Simulation summary

* dissociative attachment (e + ZrF → Zr⁻ + F, gas phase): PBE0-D3(BJ)//ωB97X-D3(BJ) (remark: not checked against measurements; a ground state's spin is unsure; an atom's spin-orbit lowering may be too small) thermodynamic threshold (T = 0 K) 5.67 eV